## infinite-layer CaCuO2, substitutional In impurity at the Ca site (In_Ca), 1 in 8
r2SCAN results
cell parameter a: 3.856 Å
c: 3.136 Å
⟨d⟩ from the doped site to its 8 NNs: 2.373 Å
volumetric strain based on volume per atom: -0.438 %